When Zn substituting for Al near the a-Al₂O₃/a-InGaZnO₄ interface (site in the amorphous InGaZnO₄ film, 0.0 Å off interface 1, CN = 5 (O)) is calculated with TASK (remark: one site in one model; a metastable level in HSE06; the glass itself may hold the carrier; the same calculation in HSE06 missed its lab check), the defect level (0/-1) above EV of a-InGaZnO₄ is 0.34 eV. When O vacancy in the vicinity of the a-InGaZnO₄/a-SiO₂ interface (at a depth of 0.8 Å in amorphous InGaZnO₄ from interface 1) is calculated with HISS (remark: one site in one model; one charge is only metastable; includes a wider rearrangement of the stack; an unsure charge correction; a lower structure may be missing; the same calculation in HSE06 missed its lab check), the defect level (+2/+1) above EV of a-InGaZnO₄ is 4.57 eV.